Simulation summary

Calculations on IrZrSb(110) (space group F-43m, #216) with r²SCAN+rVV10 yield an IP of 4.20 eV.
With r²SCAN, we obtain for In2S(0001) (space group P63/mmc, #194) an IP of 4.00 eV.
With r²SCAN+rVV10, we obtain for the (010) surface of YB3O6 (space group Cccm) an IP of 7.38 eV.
Calculations on ScNaS2(10-14) (space group R-3m, #166) with r²SCAN yield an IP of 5.47 eV.